Simulation summary

According to r2SCAN on HSE06 geometries, the F_N-Fe_Ga complex in wurtzite gallium(III) nitride (charge +2, spin 5/2, about Cs symmetry, nucleus: Ga with 4 N at 1.93 to 1.96 Å, 3.2 Å from the atom with the most spin, mean of 2 alike, the lower in isotropic coupling's size of 2 such) has a nuclear quadrupole coupling constant (NQCC) of gallium-69 of -8.85 MHz and a site spin magnetisation (Voronoi-cell integration) of 0.012 electrons.

According to HSE, Tc on Ga's site in beta-Ga2O3 (charge +2, spin 1, on the Ga site with 6 O at a mean 2.00 Å, about C1 symmetry, nucleus: Ga with 6 O at 1.91 to 2.16 Å, 3.13 Å from the atom with the most spin) has a nuclear quadrupole coupling constant (NQCC) of gallium-69 of 20.9 MHz, an EFG asymmetry parameter η of 0.54, a site spin magnetisation (Voronoi-cell integration) of 0.010 electrons, an atomic s spin population ρ_s (PAW sphere) of 0.005 electrons, a PAW-sphere p spin population of the atom of 0.005 electrons and a d contribution to the site's PAW-sphere spin magnetisation of 0.002 electrons.

At the PBEsol on HSE06 geometries level, Ga on Sn's site next to Zn on Sn's site in rutile SnO2 in P42/mnm (charge -2, spin 1/2, about Cs symmetry, nucleus: Ga with 6 O at 1.93 to 2.09 Å, part of the defect, 2.09 Å from the atom with the most spin) shows a nuclear quadrupole coupling constant (NQCC) of gallium-69 of -6.14 MHz and a site spin magnetisation (Voronoi-cell integration) of -0.007 electrons.

At the PBEsol on HSE06 geometries level, the Ga_Hf-N_O complex in ordered Hf0.5Zr0.5O2 in Pc, No. 7 (polar orthorhombic phase, Hf and Zr in alternate (001) planes, charge +3, spin 1/2, on the O site with 1 Hf and 2 Zr at a mean 2.11 Å, about C1 symmetry, nucleus: Ga with 4 O at 1.84 to 1.97 Å and 1 N at 1.93 Å, part of the defect, 1.93 Å from the atom with the most spin) shows a nuclear quadrupole coupling constant (NQCC) of gallium-69 of -31.3 MHz and a site spin magnetisation (Voronoi-cell integration) of 0.026 electrons.

At the DD-PBE0 on HSE06 geometries level, the Ga_Mg-Ga_Mg complex in rock-salt magnesia (charge +1, spin 1/2, about C2v symmetry, nucleus: Ga with 6 O at 2.07 to 2.27 Å, part of the defect and with the most spin) (remark: this charge is never the stable one) shows a nuclear quadrupole coupling constant (NQCC) of gallium-69 of -1.85 MHz and a site spin magnetisation (Voronoi-cell integration) of 0.391 electrons.

According to r2SCAN on HSE06 geometries, the Zn_Ga-V_O complex in IGZO in P2/m, No. 10 (Ga and Zn ordered in rows, charge 0, spin 1/2, on the O site with 2 Ga and 2 Zn at a mean 1.99 Å, about Cs symmetry, nucleus: Ga with 5 O at 1.86 to 2.17 Å, 3.35 Å from the atom with the most spin, mean of 2 alike) (remark: this charge is never the stable one) has a nuclear quadrupole coupling constant (NQCC) of gallium-69 of 10.0 MHz and a site spin magnetisation (Voronoi-cell integration) of 0.003 electrons.